Simulation summary

At the HSE level, a ZnAlNO(100) slab [Pca2$_1$, orthorhombic] (8.2 Å film) shows a calculated bandgap energy of 3.07 eV.
According to HSE, Ti$_4$TaRu$_3$Al$_2$ [P4mm, tetragonal] has a calculated bandgap energy of 0.00 eV.